Calculated properties

crystal; space group; case; method; remark; VBM depth below vacuum [eV]
Pb4SnS4Se; I4mm; (100) surface, 4.3 Å film; HSEsol; -; 5.3
(001) tetragonal FeF2 surface; P42/mnm; 7.1 Å thick; DFT-PBE; not the ground state; 4.2
(010) monoclinic In3PAsSb surface; Cm; 8.7 Å thick; DFT-HSE06; -; 5.3
trigonal WSSe; P-3m1; ultrathin sheet, 3 monolayers; HSE06@PBE; doubtful; 5.4